First-principles data

Compound; Symmetry; System; Method; Remark; Result
gaseous ZnCl(OEt); -; name: chloro(ethoxo)zinc; binary-encounter-Bethe (BEB) theory on G0W0 levels//ωB97X-D3(BJ); not checked against measurements; "electron-impact ionisation rate coefficient for Maxwellian electrons at kT = 2 eV 2.3e-16 m³/s; electron-impact ionisation rate coefficient for Maxwellian electrons at kT = 3 eV 2.2e-15 m³/s; electron-impact ionisation rate coefficient for Maxwellian electrons at kT = 5 eV 1.5e-14 m³/s; electron-impact ionisation rate coefficient for Maxwellian electrons at kT = 10 eV 8.6e-14 m³/s"
magnesium aluminum oxide (MgAl₂O₄); Fd3̄m; (111) facet, spinel structure, 18.7 Å slab, relaxed in the 1×1 cell, a corrugated cut whose sides interlock by 0.65 Å, with Mg outermost on one side and O on the other, on the side cut with O outermost, for the Al atom 1.19 Å below the outermost atom; DFT-r2SCAN; may depend on the slab's thickness; "z − z_bulk (z along the outward surface normal) -0.19 Å; magnitude of the lateral shift from the unrelaxed bulk position 0.35 Å; QTAIM atomic charge 2.45 e; nearest Al–O separation 1.706 Å; magnetic moment on the atom 0.00 Bohr magnetons"
H₂O* → OH* + H* on acac-precovered Ir(111) (3.1 acac/nm²); -; 1.61 nm² cell, acac: acetylacetonate; r2SCAN+rVV10//rev-vdW-DF2; "the same calculation in rev-vdW-DF2 missed its lab check on clean surfaces' barriers; the layer has a lower arrangement that the search missed; the barrier may be too high, as the path starts above the reactants' lowest state; counts from the reactant's rearranged layer; the top may be too high, as its layer is in a higher form than the reactant's; the search may have missed a lower arrangement of the layer; any barrier to entering the layer is left out"; transition-state energy relative to the gas-phase reactant -0.13 eV
amorphous SiOₓ with x = 1.75 (modelled as Si40O70); -; reaction Si-Si + NH3 → Si-NH2 + H-Si of one molecule with one Si-Si bond, at one 2.31 Å bond picked as typical, with the attacked Si bonded to 3 O and 1 Si, and the leaving Si to 3 O and 1 Si at angles of 104°, 112° and 113° to the bond, at the transition state; r2SCAN+rVV10; "the glass is a bond-switching model; other bonds change too"; "net Bader charge of the silicon atom under attack 2.96 e; Bader charge q(Si) of the leaving atom 2.44 e; atoms-in-molecules (AIM) net charge of the molecule's nitrogen -1.42 e; atoms-in-molecules (AIM) net charge of the transferred hydrogen -0.03 e"
Re diffusion within the Σ5 symmetric tilt grain boundary with (310) boundary plane and [001] tilt axis in fcc Rh; -; -; RPBE; the same calculation in r2SCAN missed its lab check; "Arrhenius activation energy for diffusion along [001], including any point-defect formation term 1.43 eV; Arrhenius activation energy for diffusion along [13̄0], including any point-defect formation term 1.84 eV"
β-Si₃N₄(0001) with 6.0 NH₂/nm² and 6.0 NH/nm²; -; "band of the C-H stretch of CH bonded to two C and Ru (the higher in wavenumber of 2 such; 2 modes per cell) at the reacting site after the step Ru(chd)(CO)3 → Ru(chd)(CO)2* + CO (chd = 1,3-cyclohexadiene), simulation cell of 1.5 nm²"; r2SCAN+rVV10; the product may have lower forms; "mean bond length ⟨r⟩ of the stretching bonds 1.085 Å; interatomic force constant along the bond axis, from the Cartesian Hessian 32.5 eV/Å²"
bare α-Al2O3(1-102); -; ordered monolayer of the phosphonic acid C4H11O3P (R-PO(OH)2 → RPO3H* + H*, R = butyl, H* on a surface anion), 4.11 molecules per nm², 1 per cell; BEEF-vdW on rev-vdW-DF2 geometries; "this kind of calculation missed its lab check; such changes were mostly too negative"; ΔΦ (vacuum level shift, no band bending) -1.11 eV
a-HfO₂-coated a-In₂O₃; -; "Hf atom (bonded to 6 O at 2.00 to 2.20 Å; 3.0 Å from the defect's centre; 0.5 Å into the amorphous HfO2 from the interface) at an O vacancy with added N (charge +5; 0.4 Å into the amorphous In2O3 from the interface) in a stack"; HSE06 ΔSCF; "atoms' shifts narrowly missed their lab check; one small model of the interface; includes a wider rearrangement of the stack; an unsure alignment; atoms move off their sites; the passivant doesn't stay bonded at the defect; a lower structure may be missing; the frozen core made Hf's shifts 21% too large in test molecules"; Hf 4f chemical shift relative to the same atom in the absence of the defect 0.20 eV